Calculated properties

At the rev-vdW-DF2 level, SiHCl$_2$(ads) → SiCl$_2$(ads) + H(ads) on the Rh(111) surface (remark: not checked against measurements) shows a reaction energy with each species adsorbed separately of -0.78 eV.

According to ωB97M-V//ωB97X-D3(BJ), the gas-phase dissociative electron attachment e⁻ + TeH(OMe) → TeH⁻ + OCH3 (remark: not checked against measurements) has an E$_{th}$ (thermochemical, 0 K) of -0.05 eV.

According to HSE06 (partly with r2SCAN force constants) + Boltzmann transport (3- and 4-phonon scattering), C in Fd-3m (remark: only informally compared with measurements) has a lattice thermal conductivity κ$_{pure}$ at 300 K (no phonon-isotope scattering) of 3630 W m⁻¹ K⁻¹.

At the B3LYP-D4/C-PCM with no outer waters level, the [Au(NH$_3$)$_4$]3+ cation in aqueous media (singlet with a square-planar ligand arrangement) shows a d(Au–NH3) of 2.055 Å.

At the DD-r2SCAN level, a complex of H at an interstitial site and a vacant Ga site in indium gallium zinc oxide (InGaZnO$_4$) in P2/m, No. 10 (ordered-cation model, N↑ − N↓ equivalent to 0 μB at q = 0 and 1 μB at q = -1, q = 0 not in its lowest-energy configuration but a metastable one) (remark: one charge is never the lowest (negative U); a lower electronic state was found; the carrier changes its orbital on the way; such barriers missed their lab check, and real ones can be far lower) shows a classical hole trapping barrier from configuration-coordinate potential energy curves, defect charge -1 before capture of 0.23 eV and a hole capture barrier from Marcus theory (initial charge state -1) of 0.20 eV.

At the r2SCAN on r2SCAN+rVV10 geometries level, a free-standing (100) film of 6 cation layers cut from polar orthorhombic (Pca21) ZrO2 (polar axis c, in-plane lattice relaxed, with areas as cut, bare) (remark: not checked against measurements; the film left that phase as it relaxed, and what it became depends on the search) shows a surface excess energy per unit area relative to the parent crystal, averaged over both sides of 1.112 J m⁻², a ΔE$_{tot}$ w.r.t. the bulk P21/c phase of 347.8 meV per cation and a magnitude of the vacuum-level step across the film of 0.00 eV.

At the r2SCAN+rVV10 level, MoO2Cl2 adsorbed on a full inhibitor layer of pivalic acid (bound by tBuCOOH → C5H9O* + O* + ½ H2; 2.6 per nm²), less one molecule per cell, on pristine Mo(110) (1.54 nm² supercell) (remark: not checked against measurements) shows an adsorption energy for molecular (undissociated) adsorption, negative if favorable of -4.23 eV.

According to DFT-LDA, perovskite SrHfO3 with 2 Sc for Hf and 1 O vacancy in 8 formula units (lowest arrangement found, stress-free, space group Pm, pseudocubic axes a ≤ b ≤ c) (remark: not checked against measurements) has a lattice constant a of 4.022 Å, a unit-cell edge length b of 4.029 Å, a c-axis lattice constant of 4.037 Å, a volume per f.u. of 65.41 Å3, an average bond angle at anions shared by neighboring octahedra of 156.0 deg and a max(abs(α − 90°), abs(β − 90°), abs(γ − 90°)) of 0.3 deg.

According to transition-state theory on HSE06-D3(BJ)//r2SCAN+rVV10, the reaction O-H* + RuCp2 → O-Ru(C5H5)* + CpH (RuCp2 = bis(cyclopentadienyl)ruthenium) at a full inhibitor layer of trimethoxy(propyl)silane (bound by Si(nPr)(OMe)3 + H* → SiC5H13O2* + CH4O; 2.8 per nm²) on amorphous SiO2 with 4.1 OH per nm² (1.45 nm² cell, gas at 10 Pa) (remark: not checked against measurements; from a constrained structure, not a true saddle; one patch of a glass that a learned potential made; the slab has a lower form; with estimated vibrations) has a decadic logarithm of the rate coefficient in s⁻¹ for reaction out of the adsorbed state at 250 °C of -45.2.

According to transition-state theory on rev-vdW-DF2 with r2SCAN+rVV10's prefactor, a single H adatom on bare Si(100), with buckled dimers (p(2×2)) (remark: the same calculation in r2SCAN+rVV10 missed its lab check on barriers; the search for paths was incomplete) has an adatom hop rate per path along the easy diffusion direction at 25 °C of 2.2e-14 s⁻¹, an adatom hop rate per path along the easy diffusion direction at 100 °C of 5.4e-09 s⁻¹, an adatom hop rate per path along the easy diffusion direction at 250 °C of 0.0079 s⁻¹ and an adatom hop rate per path along the easy diffusion direction at 400 °C of 21 s⁻¹.

According to r2SCAN molecular dynamics, one impact of a neutral 15 eV He atom on pristine W(100) (incidence along the surface normal, impact parameter 1.87 Å with respect to first-layer W and 0.60 Å with respect to W at 1.5 Å depth, surface temperature 0 K, depth counted downward from the top host atom) (remark: one trajectory, not a mean) has a nearest-neighbor distance d$_{NN}$ of the projectile at 15.4 fs of 1.21 Å, a nearest-neighbor distance d$_{NN}$ of the projectile at 18 fs of 1.48 Å, a nearest-neighbor distance d$_{NN}$ of the projectile at 24.5 fs of 1.40 Å, a nearest-neighbor distance d$_{NN}$ of the projectile at 30.6 fs of 2.06 Å, a nearest-neighbor distance d$_{NN}$ of the projectile at 38.5 fs of 2.79 Å and a nearest-neighbor distance d$_{NN}$ of the projectile at 43.5 fs of 3.73 Å.

According to r2SCAN-D4//ωB97X-D3(BJ), the gas-phase reaction Hf(N(CH3)2)3Cp + SiH(NH2)3 → HfH(N(CH3)2)2Cp + Si(NH2)3(N(CH3)2) (second reactant: a molecular model of a hydride on nitride; surface modeled: silicon nitride) (remark: not checked against measurements) has a relative enthalpy ΔH of the singlet TS in step 1 of 2 at 298 K (separated reactants as zero) of 26.1 kJ/mol.

According to HISS, oxygen-vacancy–hydrogen complex near the interface of an amorphous Al$_2$O$_3$ film on amorphous InGaZnO$_4$ (0.2 Å from interface 1 on the amorphous InGaZnO$_4$ side) (remark: one site in one model; a lower structure may be missing; the passivant doesn't stay bonded at the defect; its depth differs with its charge; not checked against measurements) has a passivation reaction energy referenced to H$_2$ molecules, with the Fermi level at mid-gap of amorphous InGaZnO$_4$ (negative = exothermic) of -1.99 eV.

According to B2GP-PLYP-D3(BJ)//ωB97X-D3(BJ), the gas-phase ion-pair formation e⁻ + GeMeBr3 → GeMeBr2⁺ + Br⁻ + e⁻ (remark: not checked against measurements) has an E$_{th}$ (thermochemical, 0 K) of 7.56 eV.

According to rev-vdW-DF2, the reaction H2* + F* → HF* + H* on Al/Rh-terminated RhAl(110) has a TS bond distance of the cleaving H–H bond of 1.94 Å, a H-F bond length in the transition state (forming bond) of 0.98 Å, a ν$_{imag}$ of the transition state (magnitude, slab frozen) of 301 1/cm, a transition-state net Bader charge of the adsorbate of -0.46 e and a change in forward activation energy on including zero-point energy of 0.00 eV.

At the rev-vdW-DF2 level, Ag single atom on defective free-standing 1H-TaS$_2$ monolayer with one missing Ta atom (adatom at its binding site) shows a net atomic charge of Ag from Bader analysis of 0.32 e, a Hirshfeld magnetic moment of Ag of 0.00 μ_B, a N↑ − N↓ of 0 μ_B, a shortest Ag-S distance of 2.32 Å and a shortest Ag-Ta distance of 3.31 Å.